Crystal	Case	Functional	Remark	⁶⁷Zn quadrupolar coupling constant C_Q [MHz]
low-density amorphous InGaZnO₄ (5.53 g/cm³)	Zn atom (bonded to 5 O; to 4 O without the defect; 3.52 Å from the defect) at interstitial H (charge +1; as a hydroxyl; nearest metals Zn at 2.5 Å, Ga at 2.5 Å, Zn at 2.5 Å, Ga at 2.7 Å and Zn at 3.0 Å)	LAK on r2SCAN geometries	such values missed their lab check; a learned potential made the glass	-14.7
a-InZnO (In:Zn = 1:3)	Zn atom (bonded to 4 O; to 3 O without the defect; 2.63 Å from the defect) at interstitial H (charge -1; as a hydroxyl; nearest metals Zn at 2.4 Å, Zn at 2.5 Å, Zn at 2.6 Å, Zn at 2.6 Å and Zn at 2.7 Å)	HSE06 on r2SCAN geometries	such values missed their lab check; a learned potential made the glass; it may ionize in a larger cell; metals trap two of the electrons, and in HSE06 such forms are almost never as stable as charge +1	26.5